Simulation summary

DFT (r2SCAN) predicts that NdCoSb3 (Pbcm) has a volume per atom of 24 Å³ per atom.
DFT (r2SCAN) predicts that Ni3InGa2 (P6/mmm) has a volume per atom of 15 Å³ per atom.